According to PBEsol, the band of the O-H stretch of hydrogen-bonded OH bonded to Si (the lower in wavenumber of 2 such; one mode per cell) at the reacting site after the step O-H* + SiMe3(NMe2) → O-SiMe3* + HNMe2 on α-quartz SiO2(0001) with 9.7 geminal silanols per nm² (1.4 nm² cell) (remark: not checked against measurements; the product may have lower forms; rough, from few k-points) has an in-plane infrared intensity Ix + Iy per cell of 2900 km/mol.